At the r2SCAN+rVV10 level, the etch step (*O)SiF3 + CF2(g) → SiF3-CF2-*O (CF2 inserting into the Si-O back bond; once the site has reacted with 1 HF) on α-quartz SiO2(0001) with 9.7 × 10¹⁴ F atoms/cm² (A_cell = 1.44 nm²) shows a length of the new Si-C bond in the product of 1.92 Å and a length of the new O-C bond in the product of 1.34 Å.
At the r2SCAN+rVV10 level, the reaction SiH2(g) + H* → SiH3* (insertion in a surface bond) at a surface C atom on H-covered 4H-SiC(000-1) (0.98 nm² cell) shows a length of the new Si-C bond in the product of 1.86 Å and a length of the new Si-H bond in the product of 1.49 Å.
At the r2SCAN+rVV10 level, the reaction C-H* + SiMe3(NMe2) → C-SiMe3* + HNMe2 (ligand exchange on a hydrogen-ended surface) on diamond(111), with one H on each top C atom (in-plane supercell area 0.88 nm²) shows a length of the new Si-C bond in the product of 2.06 Å.